Formula, Space group, System, Functional, Relative change in the (0001) interplanar spacing [%]
ordered Cd₀.₂Zn₀.₈S₀.₈Te₀.₂, R3m, +2% biaxial strain in the (0001) plane, GGA-PBE, -1.204
Li2MgMn3O8, R-3m, -2.4% biaxial strain in the (0001) plane, GGA-PBE, 1.328
ordered HfS₁.₅Se₀.₅, P3m1, +1.5% biaxial strain in the (0001) plane, PBE+D3(BJ), -0.626
3R-MoSSe, -, -1% biaxial strain in the (0001) plane, PBE+D3(BJ), 0.577
NaYAsBr, R3m, +1% biaxial strain in the (0001) plane, LDA, -0.846
ordered MoS₀.₂₅SeTe₀.₇₅, P3m1, +1% biaxial strain in the (0001) plane, PBE+D3(BJ), -0.429
ordered Sn₀.₁Si₀.₄Ge₀.₅, R3m, -2.25% biaxial strain in the (0001) plane, GGA-PBEsol, 1.159
ordered MoS₀.₅Se₁.₅, P3m1, +0.75% biaxial strain in the (0001) plane, PBE+D3(BJ), -0.299
ordered GeS₁.₇₅Se₀.₂₅, P3m1, +1% biaxial strain in the (0001) plane, PBE+D3(BJ), -1.166
HfZrTi2W8, P3m1, -1.2% biaxial strain in the (0001) plane, GGA-PBE, 1.115
NiAl2, P-3m1, +0.5% biaxial strain in the (0001) plane, r²SCAN, -0.164
Ti2Pt3Se10, P-3m1, -1.2% biaxial strain in the (0001) plane, PBE+D3(BJ), 1.471